* RhPd8 in #139: HSE06 density of states within about 0.2 eV of the Fermi level 1.273 states/eV per atom
* Ru2CoAl3(100) surface in #129, d_slab = 10.4 Å: PBEsol density of states within about 0.2 eV of the Fermi level 0.859 states/eV per atom
* ScZrP2 in #166: HSE06 density of states within about 0.2 eV of the Fermi level 0.330 states/eV per atom, mean Fermi velocity 7.319 10⁵ m/s
* Ti3Se in I-4, (110) surface, 14.2 Å film: BEEF-vdW density of states within about 0.2 eV of the Fermi level 1.062 states/eV per atom
* TiRu2Ni3Al4 in #99: r2SCAN density of states within about 0.2 eV of the Fermi level 0.513 states/eV per atom
* Mg2CuAl, (0001) surface slab, thickness t ≈ 13 Å (ordered-cell indices): vdW-DF3-opt2 density of states within about 0.2 eV of the Fermi level 0.347 states/eV per atom
* CaMgAgGa(110) surface in #216, d_slab = 12.2 Å: HSEsol density of states within about 0.2 eV of the Fermi level 0.406 states/eV per atom
* TiV2 in I4/mmm, (110) surface, 6.4 Å film: r2SCAN+D3(BJ)-ATM density of states within about 0.2 eV of the Fermi level 1.681 states/eV per atom
* TaIr5 in #65: HSE06 density of states within about 0.2 eV of the Fermi level 0.401 states/eV per atom
* ordered Hf0.5Ti0.5Pd2Al in #187: r2SCAN+D3(BJ) density of states within about 0.2 eV of the Fermi level 0.600 states/eV per atom
* CaAuAs(11-20) surface in #187, d_slab = 19.5 Å: BEEF-vdW density of states within about 0.2 eV of the Fermi level 0.249 states/eV per atom
* zirconium monosulfide in #129: rev-vdW-DF2 density of states within about 0.2 eV of the Fermi level 0.648 states/eV per atom, mean Fermi velocity 4.997 10⁵ m/s